## stepped Ru(10-15) with one Ru atom at a depth of 3.9 Å replaced by Ga
BEEF-vdW on rescaled rev-vdW-DF2 geometries results
remark: the same calculation in rev-vdW-DF2 missed its lab check on pure metals
substitution energy E_sub with GaH3 gas minus 3/2 H2 as the Ga reservoir and solid Ru as the Ru reservoir: -1.50 eV

## substitutional I at a top-layer Si site of the Si-terminated PtSi(011) surface, axes b < a < c, I relaxes off the site
rev-vdW-DF2 results
remark: this method missed its lab check on pure metals; metastable, as the impurity lies lower away from the site
substitutional formation energy E_f (μ_I from gaseous HI minus 1/2 H2, μ_Si from bulk solid Si): -0.84 eV
energy of the impurity at this site relative to the same kind of site 5.1 Å deep (negative means more stable here): -4.35 eV

## N in place of one Ir atom 0.6 Å below the Si-terminated IrSi(011) surface, axes b < a < c, N relaxes off the site
r2SCAN+rVV10 on rescaled rev-vdW-DF2 geometries results
remark: the same calculation in rev-vdW-DF2 missed its lab check on pure metals
substitution energy E_sub with NH3 gas minus 3/2 H2 as the N reservoir and solid Ir as the Ir reservoir: 2.51 eV

## Br_Ti in γ-TiAl(110) (Al termination, site depth 4.2 Å), indices of the four-atom cell
r2SCAN+rVV10 on rescaled rev-vdW-DF2 geometries results
remark: the same calculation in rev-vdW-DF2 missed its lab check on pure metals; the slab may have a lower magnetic state
substitutional formation energy E_f (μ_Br from gaseous HBr minus 1/2 H2, μ_Ti from bulk solid Ti): 2.65 eV

## Si-terminated tetragonal WSi2(112) with Ge substituted for one first-layer Si atom
BEEF-vdW on rescaled rev-vdW-DF2 geometries results
remark: the same calculation in rev-vdW-DF2 missed its lab check on pure metals
substitution energy of Ge for Si relative to bulk Ge and bulk Si: -0.27 eV
energy of the impurity at this site relative to the same kind of site 4.4 Å deep (negative means more stable here): -1.04 eV

## Zn in place of one Mo atom 1.2 Å below the Si-terminated hexagonal MoSi2(10-11) surface, Zn relaxes off the site
rev-vdW-DF2 results
remark: this method missed its lab check on pure metals
substitution energy of Zn for Mo relative to bulk Zn and bulk Mo: 1.59 eV
energy of the impurity at this site relative to the same kind of site 4.6 Å deep (negative means more stable here): -1.74 eV

## single boron atom substituted into the rhodium lattice 1.8 Å beneath the (100) face, B relaxes off the site
rev-vdW-DF2 results
remark: this method missed its lab check on pure metals
substitution energy E_sub with BH3 gas minus 3/2 H2 as the B reservoir and solid Rh as the Rh reservoir: -0.71 eV
energy of the impurity at this site relative to the same kind of site 3.7 Å deep (negative means more stable here): -0.92 eV

## Cl in place of one Ta atom 4.2 Å below the Si-terminated TaSi2(10-12) surface, Cl relaxes off the site
BEEF-vdW on rescaled rev-vdW-DF2 geometries results
remark: the same calculation in rev-vdW-DF2 missed its lab check on pure metals
substitutional formation energy E_f (μ_Cl from gaseous HCl minus 1/2 H2, μ_Ta from bulk solid Ta): 5.92 eV

## W in place of one Si atom in the top plane of the Ru/Si-terminated CsCl-type RuSi(110) surface
rev-vdW-DF2 results
remark: this method missed its lab check on pure metals
substitution energy of W for Si relative to bulk W and bulk Si: 2.04 eV
energy of the impurity at this site relative to the same kind of site 4.2 Å deep (negative means more stable here): -0.03 eV

## C substituting for one Al atom at a depth of 4.2 Å in Al/Ru-terminated RuAl(110), C relaxes off the site
RPBE on rescaled rev-vdW-DF2 geometries results
remark: the same calculation in rev-vdW-DF2 missed its lab check on pure metals
substitution energy E_subst with CH4 gas minus 2 H2 as the C source and solid Al as the Al sink: 5.05 eV

## one Mo atom filling a single Nb vacancy 1.2 Å beneath the Si-terminated (10-12) facet of NbSi2
RPBE on rescaled rev-vdW-DF2 geometries results
remark: the same calculation in rev-vdW-DF2 missed its lab check on pure metals
substitution energy of Mo for Nb relative to bulk Mo and bulk Nb: 0.29 eV
energy of the impurity at this site relative to the same kind of site 4.1 Å deep (negative means more stable here): -0.02 eV

## substitutional Cl at a top-layer Si site of the Si-terminated CoSi2(111) surface
rev-vdW-DF2 results
remark: this method missed its lab check on pure metals; the thin clean slab is slightly more stable with its upper planes slid
substitutional formation energy E_f (μ_Cl from gaseous HCl minus 1/2 H2, μ_Si from bulk solid Si): 0.22 eV
energy of the impurity at this site relative to the same kind of site 6.1 Å deep (negative means more stable here): -2.77 eV